Calculated properties

Within DFT-PBEsol, InAlN$_{2}$ (R$\bar{3}$m, rhombohedral) is found to have a lowest zone-center optical phonon frequency (negative if imaginary) of 184.9 1/cm, an average κ$_{L}$ at room temperature of 12.56 W/m-K, a lattice thermal conductivity perpendicular to the c axis at room temperature of 12.40 W/m-K, a lattice thermal conductivity κ$_{L}$ along c at room temperature of 12.88 W/m-K and a κ$_{l}$,avg (300 K, no isotope scattering) of 12.57 W/m-K. GeCu$_{2}$O$_{4}$ (Fddd, orthorhombic) was studied in DFT-r2SCAN, where its lowest zone-center optical phonon frequency (negative if imaginary) equals 110.1 1/cm. Within DFT-r2SCAN, SrLaZn3In (P3m1) is found to have a lowest zone-center optical phonon frequency (negative if imaginary) of 67.12 1/cm. SnSeTe (P-3m1) (on the lattice of PtSeTe) was studied in optB88-vdW, where its lowest zone-center optical phonon frequency (negative if imaginary) equals 64.61 1/cm. CdZn$_{2}$O$_{3}$ (P3m1, trigonal) was studied in DFT-HSE06, where its lowest zone-center optical phonon frequency (negative if imaginary) equals 54.38 1/cm. Co$_{2}$In$_{2}$Ge (P$\bar{3}$m1, trigonal) was studied in DFT-HSE06, where its lowest zone-center optical phonon frequency (negative if imaginary) equals 136.5 1/cm. MnRu$_{2}$Bi (Fm$\bar{3}$m, cubic) was studied in HISS, where its lowest zone-center optical phonon frequency (negative if imaginary) equals 178.8 1/cm. NbRh (P4/mmm, tetragonal) (applied [100]–[001] shear of +2.4%) was studied in DFT-PBEsol, where its lowest zone-center optical phonon frequency (negative if imaginary) equals 154.9 1/cm. Cd2SeTe (P3m1) was studied in DFT-r2SCAN, where its lowest zone-center optical phonon frequency (negative if imaginary) equals 24.18 1/cm. InB3N4 (Cm) was studied in DFT-r2SCAN, where its lowest zone-center optical phonon frequency (negative if imaginary) equals 158.5 1/cm. Within DFT-PBEsol, Ag$_{2}$Ge$_{4}$Sb$_{5}$As (Cm, monoclinic) is found to have a lowest zone-center optical phonon frequency (negative if imaginary) of 33.37 1/cm. Bi2O2S (Pnnm) (+0.5% uniaxial strain along [001]) was studied in DFT-r2SCAN, where its lowest zone-center optical phonon frequency (negative if imaginary) equals 16.06 1/cm. Within DFT-HSE06, CaB$_{2}$ZrO$_{6}$ (R$\bar{3}$c, rhombohedral) is found to have a lowest zone-center optical phonon frequency (negative if imaginary) of 59.05 1/cm. Within DFT-r2SCAN, MgHf3As4 (Pm-3m) is found to have a lowest zone-center optical phonon frequency (negative if imaginary) of 55.42 1/cm. Within DFT-r2SCAN, InGa$_{4}$N$_{5}$ (R3m, rhombohedral) is found to have a lowest zone-center optical phonon frequency (negative if imaginary) of 67.92 1/cm. HfTeH2 (R3m) was studied in PET-OMAD-S (machine-learned potential), where its lowest zone-center optical phonon frequency (negative if imaginary) equals 146.3 1/cm. YFe$_{2}$P$_{2}$ (I4/mmm, tetragonal) was studied in DFT-PBEsol, where its lowest zone-center optical phonon frequency (negative if imaginary) equals 168.8 1/cm. InAl3N4 (R3m) was studied in DFT-r2SCAN, where its lowest zone-center optical phonon frequency (negative if imaginary) equals 94.04 1/cm, its average ε$_{∞}$ equals 4.936 and its static refractive index n(0) averaged over directions equals 2.222. Within PET-OMat-S (machine-learned potential), Zn$_{4}$STe$_{3}$ (Cm, monoclinic) is found to have a lowest zone-center optical phonon frequency (negative if imaginary) of 39.76 1/cm. Within DFT-HSE06, Au2Al (Cmmm) is found to have a lowest zone-center optical phonon frequency (negative if imaginary) of -46.54 1/cm. SiN2 (Pa-3) (+1% uniaxial strain along [110]) was studied in DFT-r2SCAN, where its lowest zone-center optical phonon frequency (negative if imaginary) equals 414.0 1/cm, its average ε$_{∞}$ equals 5.227 and its static refractive index n(0) averaged over directions equals 2.286. Within PET-OMat-S (machine-learned potential), Ru2Al3 (P-3m1) is found to have a lowest zone-center optical phonon frequency (negative if imaginary) of 150.2 1/cm. Within MACE-MPA-0 (machine-learned potential), RuSn$_{4}$P$_{4}$ (P1, triclinic) is found to have a lowest zone-center optical phonon frequency (negative if imaginary) of 78.40 1/cm. delafossite AgAlO2 (R-3m) (+2.4% biaxial strain in the (10-10) plane, other dimensions held) was studied in r²SCAN+D4, where its lowest zone-center optical phonon frequency (negative if imaginary) equals 98.60 1/cm, its average ε$_{∞}$ equals 5.368 and its static refractive index n(0) averaged over directions equals 2.317.